Computed values

formula & symmetry & method & remark & theoretical Eg [eV] \\
\hline
CsAgTe & Pmma, no. 51 & HSE06 hybrid DFT & - & 2.25 \\
Lu2CdSe4 & Imma & DD-r2SCANH with spin-orbit coupling & - & 2.06 \\
orthorhombic Bi2SiO5 & Cmc2_1, no. 36 & HSE06 hybrid DFT & - & 4.02 \\
Ca3SnTe4 & Pm-3m, no. 221 & HSE06 hybrid DFT & - & 0.73 \\
Li4Sr3Si2N6 & C2/m & PBE0 & - & 3.93 \\
RbHf4N5 & R3m, no. 160 & r2SCAN meta-GGA & - & 0.00 \\
BaVO2(AsO4) & P2_1/c, no. 14 & DD-r2SCANH with spin-orbit coupling & - & 5.55 \\
Ba5Ge2N6 & C2/m & HSE06 with spin-orbit coupling & - & 2.16 \\
TlNbF6 & R-3, no. 148 & r2SCAN+rVV10 & - & 4.22 \\
KNaHfGeO5 & P2_1, no. 4 & DD-RSH-CAM with spin-orbit coupling & - & 7.10 \\
Mg3Hg2Be5F20 & Fddd, no. 70 & HSE06 hybrid DFT & - & 6.00 \\
Sc2Cr2GeO11 & R-3, no. 148 & r2SCAN+rVV10 & - & 2.11 \\
YMgScO4 & Pnma, no. 62 & HSE06 hybrid DFT & - & 4.80 \\
CuAl2Sn2As5 & C2, no. 5 & HSE06 hybrid DFT & - & 0.94 \\
NH4CsAg2Cd2I8 & P222, no. 16 & HSE06 hybrid DFT & - & 3.42 \\
LaScCCl2 & P2_1/m, no. 11 & G0W0 with spin-orbit coupling & - & 1.79 \\
K4Cu2Te2S & C2/c, no. 15 & HSE06 hybrid DFT & - & 2.84 \\
Li2PbTeO6 & R-3 & HSE06 hybrid DFT & - & 3.39 \\
La12BiMg3Al5Se27 & P1, no. 1 & HSE06 hybrid DFT & - & 2.11 \\
NaLi3GeO4 & I41/a & HSE06 hybrid DFT & - & 5.64 \\
Sn4NbO6 & P2_12_12, no. 18 & HSE06 hybrid DFT & - & 1.81 \\
TlTc2O8 & P-1, no. 2 & HSE06 hybrid DFT & - & 2.81 \\
KCuZrTeSe2 & Pnma, no. 62 & HSE06 hybrid DFT & - & 0.58 \\
O3-NaScO2 & R-3m, no. 166 & DD-RSH-CAM & - & 7.81 \\
LiAlTe2 & I-42d & G0W0 with spin-orbit coupling & - & 3.53 \\
KB5C & P4/nmm, no. 129 & GW (G₀W₀@r2SCAN) & - & 2.12 \\
Rb3Na(TeO3)2 & P-3, no. 147 & HSE06 hybrid DFT & - & 4.79 \\
double perovskite Ba2HoTaO6 & - & HSE06 hybrid DFT & 4f levels left out & 5.00 \\
Sr3Y8CuF32 & Cm, no. 8 & r2SCAN0 & - & 7.03 \\
La3WO6(BO3) & P6_3, no. 173 & HSE06 hybrid DFT & - & 4.86 \\
La21As16Te8 & P-3m1, no. 164 & r2SCAN+rVV10 & - & 0.00 \\
Sr8Ga16S31 & P1, no. 1 & HSE06 hybrid DFT & - & 2.79 \\